Formula	Space group	Case	Theory	Remark	Result
monoclinic InLaNa2Se4	P2/m	-	RPA@r²SCAN	doubtful: it includes the strain energy of another functional's geometry	formation energy -1.43 eV atom⁻¹
tetragonal RbSiTe2	I4/mcm	-	PET-OMat-S (machine-learned potential)	without LO-TO splitting	highest Γ-point phonon frequency 317 cm^-1
cubic Mg6Si2NF	Fm-3m	+1.6% isotropic strain within the (111) plane	PET-MAD-S 1.6 (machine-learned potential)	-	V/N 15.6 Å3/atom
rhombohedral Ga3In2P4Sb	R3m	-	PET-MAD-S 1.6 (machine-learned potential)	without LO-TO splitting	highest Γ-point phonon frequency 375 cm^-1
monoclinic Bi3SbSeTe5	Pm	-0.5% isotropic strain within the (001) plane	PBEsol+D3(BJ)	-	calculated band gap 0.24 eV
hexagonal GaAlNi6Si4	P6/mmm	-	DFT (r2SCAN)	-	density of electronic states g(E) within roughly 0.4 eV on either side of the Fermi level 0.342 states/eV per atom; Hill shear modulus 91.02 GPa; E_VRH 232.8 GPa; elastic stiffness coefficient c11 299.1 GPa; elastic stiffness coefficient c12 122.7 GPa; elastic stiffness coefficient c13 92.63 GPa
tetragonal InAuGeS4	I-4	-	DFT (r2SCAN)	-	V/N 24.1 Å3/atom
tetragonal Mn6HgTe7	I-4m2	keeping the HgZn6Te7 lattice	DFT (r2SCAN)	-	magnetization M 2.14 μ_B/atom